Task: estimate the r2SCAN meta-GGA result for a neutral Te vacancy (site 2 of 4) in a sheet of Sb4AsTe4Br (20-atom cell) (remark: doubtful).
Answer: net spin moment of the cell 0.176 μB and largest spin moment on one atom 0.049 μB